DFT results

rev-vdW-DF2 run on titanium trisulphide (Cmcm) finished: formation energy = -1.17 eV per atom